formula  method  remark  result
Fe_i (within the layer) in free-standing single-layer InSe  rev-vdW-DF2  the same atoms are lower as another defect; not checked against measurements  neutral-state formation energy with body-centred cubic iron as the reference phase 2.24 eV
substitutional defect Ca_W in an unsupported 2H-WSe₂ sheet one monolayer thick  rev-vdW-DF2  not checked against measurements  formation energy of the uncharged defect relative to face-centred cubic calcium and body-centred cubic tungsten 1.55 eV
OH on Se's site in free-standing monolayer GeSe (puckered)  r2SCAN+rVV10  not checked against measurements  formation energy when neutral (from O2 gas, H2 gas and solid Se) -0.85 eV
an adatom of Si on free-standing monolayer 1T-HfS2  hybrid DFT (HSE06)  depends on the cell's size; not checked against measurements  formation energy when neutral (from diamond-structure Si) 2.58 eV
vacancy of Pt beside an adatom of H in free-standing monolayer 1T-PtSe2  rev-vdW-DF2  depends on the cell's size; the same atoms are lower as another defect; a lower bound, as the guest's own compounds aren't counted; not checked against measurements  formation energy at q = 0 under platinum-rich conditions with H₂ gas as the hydrogen source 2.86 eV; formation energy at q = 0 under selenium-rich conditions with H₂ gas as the hydrogen source 1.98 eV
single Sc atom adsorbed on a suspended 2H-MoTe₂ monolayer  rev-vdW-DF2  the same atoms are lower as another defect; not checked against measurements  E_form of the neutral defect relative to bulk hcp Sc 2.38 eV
substitutional defect As_Mo in an unsupported 2H-MoS₂ sheet one monolayer thick  r2SCAN+rVV10  not checked against measurements  formation energy when neutral (from solid As and bcc Mo) 5.79 eV
Al adatom at the Se surface of suspended single-layer Janus 2H-MoSSe  rev-vdW-DF2  depends on the cell's size; not checked against measurements  E_form (neutral, fcc Al reference) 2.09 eV
free-standing single layer of 1T-SnSe₂ with one adsorbed nitrogen atom  r2SCAN+rVV10  the same atoms are lower as another defect; not checked against measurements  defect formation energy in the neutral charge state, with the chemical potential set by N₂ gas 2.81 eV